{"compound": "clinopyroxene CaZnGe2O6", "space_group": "#15", "method": "HSEsol", "calculated electronic band gap [eV]": 4.56}
{"compound": "rhombohedral dibarium nitride", "space_group": "#166", "method": "r2SCAN+rVV10", "magnetization M [μ_B/atom]": 0.00}